DFT-PBE predicts that an orthorhombic TiCr2Si6(001) slab in No. 21 (thickness t = 12.7 Å) (remark: doubtful) has a work function of 4.4 eV.

DFT-PBE predicts that orthorhombic Sr2ZrTiO6 in No. 25 has a density of 4.999 g/cm³, a mean distance to the nearest neighbour of 2.094 Å, a lattice constant a of 4.060 Å, a lattice constant b of 8.034 Å, a lattice constant c of 4.179 Å and a mean distance from Sr to its 8 nearest neighbours of 2.778 Å.

MACE-MPA-0 (machine-learned potential) gives a monoclinic Ru5Rh2(100) slab in No. 12 (thickness t = 13.2 Å) a surface energy of 2.6 J/m2.

DFT-PBE predicts that an alpha-WO3(100) slab in No. 130 (thickness t = 13.4 Å) has a surface energy of 0.8 J/m2.

MACE-MPA-0 (machine-learned potential) predicts that HfTaZr6Si8 in Pm has a volume of 17 Å³/atom.

DFT-PBE gives monoclinic Na2LiBi3S6 in No. 12 a volume of 24 Å³/atom.

DFT-PBEsol predicts that a S-for-Se substitution (SSe) (10-fold site) in orthorhombic Y2Se2HI in No. 25 (sublattice concentration 1/8) has a lattice constant a of 3.750 Å, a lattice constant b of 3.852 Å, a lattice constant c of 9.578 Å, a mean distance from the doped site to its 10 nearest neighbours of 2.897 Å and a change in volume per atom of -0.857 %.

PBE+D3(BJ) predicts that a monoclinic In5P2AsSb2(010) slab in No. 8 (thickness t = 4.4 Å) has an ionization potential of 5.0 eV.

DFT-PBEsol gives rhombohedral In2AlGaS6 in No. 146 a longitudinal speed of sound in a polycrystal of 5.537 km/s, a transverse speed of sound in a polycrystal of 2.732 km/s and an elastic Debye temperature of 338.1 K.

MACE-MPA-0 (machine-learned potential) gives orthorhombic TaNb3O8 in No. 65 a formation energy of -2.7 eV/atom.

DFT-PBE predicts that the (11-20) surface of HfZrC2 in R-3m (6.6 Å film) has a surface energy of 3.3 J/m2.

RPBE gives a Bi-for-Ge substitution (BiGe) in α-cristobalite GeO2 in No. 92 (sublattice concentration 1/8) a net spin moment of the cell of 1 μB and a largest spin moment on one atom of 0.244 μB.

PBE+D3+SOC predicts that a 2D slab of hexagonal GaTe (layer number N = 1) has an electron affinity of 3.8 eV.

EAM (force field) predicts that the (110) surface of Fe2PtNi in Pmmm (4.3 Å film) has a surface energy of 2.1 J/m2.

r2SCAN+D3(BJ) predicts that a rhombohedral MgCuO3(0001) slab in No. 148 (thickness t = 13.7 Å) has a largest spin moment on one atom of 0.829 μB.

DFT (LDA) predicts that hexagonal Nb2GaC in No. 194 has a density of states within about 0.4 eV of the Fermi level of 0.385 states/eV per atom.

DFT-PBE predicts that a cubic Fe3Si(110) slab in No. 225 (thickness t = 5.9 Å) (remark: doubtful) has a density of states within about 0.2 eV of the Fermi level of 0.965 states/eV per atom and a spin polarisation near the Fermi level of -40.66 %.

Experiment gives BaPbO3 (phase not stated) a Debye temperature of 166 K (oxygen-deficient, n-type). DFT (LDA) predicts that BaPbO3 in Imma has a shear modulus (Hill average) of 33.39 GPa, a Young's modulus (Hill average) of 91.59 GPa, a Poisson's ratio (Hill average) of 0.371, a longitudinal speed of sound in a polycrystal of 4.424 km/s, a transverse speed of sound in a polycrystal of 2.000 km/s and an elastic Debye temperature of 268.6 K.

DFT-PBE gives a neutral vacancy on the Ga sublattice (VGa) (6-fold site) in α-Ga4GeO8 in No. 12 (calculated in a cell of 26 atoms) a mean outward shift of the defect site's first shell of neighbours of 0.166 Å and a largest shift of a host atom of 0.331 Å.

DFT-PBEsol predicts that a delafossite CuScO2(10-10) slab in No. 166 (thickness t = 5.5 Å) has an electron affinity of 4.5 eV.

In the lab, SiC (phase not stated) shows a band gap of 3.0 eV (indirect, at low temperature). HSEsol gives trigonal SiC in No. 156 a calculated widest gap near the Fermi level of 2.602 eV and a calculated gap between filled and empty levels of 2.602 eV.

MACE-MPA-0 (machine-learned potential) gives a tetragonal La2Rh2Cd(100) slab in No. 127 (thickness t = 11.4 Å) a surface energy of 0.9 J/m2.

HSE06@PBE gives hexagonal Ga2SeS in No. 186 a calculated smallest direct gap of 1.934 eV.

DFT-PBE gives cubic NaAgO in No. 216 (remark: doubtful: it includes the strain energy of another functional's geometry) a formation energy of -0.5 eV/atom.